DFT results

compound & system & method & remark & thermodynamic charge-state transition energy (0/-1) from the valence band top of Si0.75Ge0.25 [eV] & thermodynamic charge-state transition energy (0/-2) from the valence band top of Si0.75Ge0.25 [eV] & thermodynamic charge-state transition energy (-1/-2) from the valence band top of Si0.75Ge0.25 [eV] \\
\hline
Si dangling bond (backed by two Si and one O) with As in place of the Si near the interface of SiO2 on Si0.75Ge0.25(001) strained to Si & located in Si0.75Ge0.25, interface 2 at a distance of 0.8 Å & r2SCAN & one site in one model; one charge is only metastable; the same calculation in HSE06 missed its lab check & 1.66 & 1.32 & 0.98 \\